Within DFT-PBEsol, Ru-doped Ir Σ5 (210)[001] symmetric tilt grain boundary (fcc) (A = 0.83 nm² per solute) (remark: the same calculation in r2SCAN missed its lab check) is found to have a segregation energy at the preferred site with respect to the substitutional position in bulk Ir (negative = exothermic) of -0.01 eV.